Computed values

rhombohedral GeSb2Te4 (R-3m, rhombohedral), (10-10) biaxial strain, ε∥ = +1.5%, ε⊥ = 0
functional: GGA-PBEsol
mean nearest-neighbour distance: 2.985 angstrom
shortest Sb–neighbor distance in the first coordination shell: 3.010 angstrom
d_max from Sb to its first coordination shell: 3.196 angstrom

rhombohedral gallium aluminum arsenide (Ga5AlAs6) (R3, rhombohedral)
functional: GFN1-xTB (tight binding)
bulk modulus K: 54 GPa

trigonal titanium niobium aluminum carbide (TiNbAlC) (P-3m1, trigonal), (0001) in-plane biaxial strain of +0.75%
functional: GGA-PBEsol
volume per atom: 14.1 Å³ per atom

tetragonal silver vanadium antimonide (AgV2Sb3) (P-4m2, tetragonal), lattice parameters set to AgHf2Sb3 values
functional: GGA-PBEsol
remark: doubtful
near-Fermi-level density of states (DOS, window half-width ≈ 0.2 eV): 0.599 states/eV per atom
degree of spin polarisation around EF: 12.05 %

rhombohedral HfSiC2 (R3m, rhombohedral)
functional: LDA
volume per atom: 12.7 Å³ per atom

monoclinic indium gallium aluminum oxide (InGaAl2O6) (Pm, monoclinic)
functional: GGA-PBEsol
volume per atom: 10.8 Å³ per atom

Zr10SiAsSb6 (P-31m), +2% uniaxial strain along [0001]
functional: SevenNet-0 (machine-learned potential)
ΔE vs. the undeformed cell: 1.739 meV/atom
uniaxial stress (+ tensile, − compressive): 1.239 GPa

RbMgF3 (Pm-3m), on the lattice of CsMgF3
functional: LDA
lowest optical phonon frequency at Γ (imaginary shown as negative): 127.9 1/cm
average ε∞: 2.220
isotropically averaged refractive index n(λ → ∞): 1.490
birefringence (ne − no): 0.000

hexagonal Y2STe2 (P-6m2, hexagonal)
functional: GGA-PBE
ΔEf: -1.49 eV/atom

orthorhombic SnPb3SSe2Te (Fmmm, orthorhombic)
functional: GGA-PBEsol
energy difference ΔE with respect to the Pmmm ordered configuration: 5.315 meV/atom

Nb6AlAs (Pm-3)
functional: GGA-PBEsol
volume per atom: 16.7 Å³ per atom

hexagonal sodium telluride (Na2Te) (P63/mmc, hexagonal)
functional: HSE
calculated energy gap: 1.67 eV